Computed values

At the DFT (PBEsol) level, Ag2GeTeO6 (R3) shows a softest optical mode frequency at q = 0 (negative if unstable) of 73.47 cm^-1.